First-principles data

At the an optimally tuned hybrid (PBE-based, with a spin-orbit correction) level, cubic double perovskite strontium aluminum niobate shows an offset of the lowest direct gap above the band gap, calculated with the optimally tuned hybrid of 0.00 eV.

At the DFT (r2SCAN) level, BaNi5Ga3 (Pmma) (face: (0 1 0)) shows an E<sub>surf</sub> of the energetically most favourable (010) termination of 0.15 J/m2 and a work function of the most stable (010) termination of 2.25 eV.

At the DFT (r2SCAN) level, ZnMnN<sub>2</sub> (P3m1, no. 156) shows a calculated energy band gap of 1.1 eV.

According to DFT (r2SCAN), YAgSb<sub>2</sub> (P4/nmm, no. 129) has a volume per atom of 25 Å³ per atom.

According to DFT (r2SCAN), Ni<sub>18</sub>Ge<sub>7</sub>Si<sub>2</sub> (R3m, no. 160) has a volume per atom of 12 Å³ per atom.

According to DFT (r2SCAN), NiSi3 (R-3m) has a formation energy of -0.2 eV atom⁻¹.

According to DFT (r2SCAN), PbMg11Te12 (P3m1) has a modulus of rigidity of 10 GPa and a tensile modulus of 26 GPa.

According to r²SCAN+rVV10, NaTaTe2 (P31m) has a bulk elastic modulus of 50 GPa.